Simulation summary

Compound, Space group, System, Functional, Remark, ε_s, measured
K2Se, Fdd2, -, r²SCAN, -, 6.9, -
Ba2OPo, P4/nmm, -, GGA-PBEsol, -, 17.8, -
21R-CSi, -, +2.4% uniaxial strain along [1-100], r²SCAN, -, 10.0, "unstrained CSi (6H, P63mc): static permittivity 10 (300 K)"
ordered Ga0.2Al0.8N, I-4, -, r²SCAN, -, 8.3, -
HNaSeZn, R-3m, -0.75% biaxial strain in the (11-20) plane, r²SCAN, -, 9.4, -
CdCuS3Sc, Cm, -, GGA-PBEsol, -, 10.9, -
O8Sc3Y, Cm, +1.6% biaxial strain in the (010) plane, r²SCAN, -, 13.3, -
Cd2Mg4S5O, Cm, -, GGA-PBEsol, doubtful, 9.8, -
InBi2AsTa4O16, P1, -, GGA-PBEsol, -, 38.6, -
AgBC4N4, P-43m, +2.25% uniaxial strain along [111], r²SCAN, -, 3.1, -
BeMgSe3Zn, P3m1, +3.6% shear strain between [1-100] and [0001], GGA-PBEsol, -, 8.8, -
LaO10Pd4Y3, Pm, -, GGA-PBEsol, -, 19.0, -
ordered MgBiS2Br0.5Cl0.5, Cm, -, GGA-PBEsol, -, 22.4, -
ordered Mg0.5Cd0.25Zn0.25Se, Cm, +1.6% biaxial strain in the (001) plane, GGA-PBEsol, -, 9.0, -
In2N5Sc2Y, Cm, -, r²SCAN, -, 46.9, -
CsI2, C2/m, +4.5% shear strain between [010] and [100], GGA-PBEsol, -, 10.9, -
Cl3GeNa, R3c, -, r²SCAN, -, 4.7, -
pyrite-type GeN2, -, +1.5% biaxial strain in the (001) plane, GGA-PBEsol, -, 17.0, -
HKS, P2_1/m, -2.4% biaxial strain in the (001) plane, GGA-PBEsol, -, 6.3, -
O8TaTi2Y, I-4m2, -, GGA-PBEsol, -, 19.8, -
wurtzite BeO, -, +2.25% shear strain between [1-100] and [11-20], PBEsol+D3(BJ), -, 6.9, unstrained BeO (P63mc): static permittivity 6.7 (at 1 GHz)
MgSnBr6, R-3, "+3% biaxial strain in the (0001) plane, other dimensions held", GGA-PBEsol, doubtful, 13.2, -
Al2SiS, I-42d, -, r²SCAN, -, 11.8, -
RbCsAg3AuP2, Cm, -, r²SCAN, doubtful, 12.3, -
BiF4K, P4/mmm, -, GGA-PBEsol, -, 49.0, -
double perovskite La2LiNbO6, -, +0.5% biaxial strain in the (001) plane, GGA-PBEsol, -, 34.7, -
O3SnSr, Pm-3m, at 10 GPa, r²SCAN, -, 26.4, "O3SnSr (perovskite, Pnma) at ambient pressure: static permittivity 18 (ceramic, 293 K, at 1 MHz)"
La2O5Se, Aem2, at 8 GPa, GGA-PBEsol, -, 16.3, -
I5LiSn2, C2, -, GGA-PBEsol, -, 28.8, -
AlMg2NaS4, I-42m, "+2.4% biaxial strain in the (100) plane, other dimensions held", GGA-PBEsol, -, 7.2, -
CsKLi2Te4Zr, P2, on the lattice of CsKLi2ZrSe4, GGA-PBEsol, doubtful, 8.9, -
ordered Cs0.5Rb0.5CaBi, P4mm, -, r²SCAN, -, 10.9, -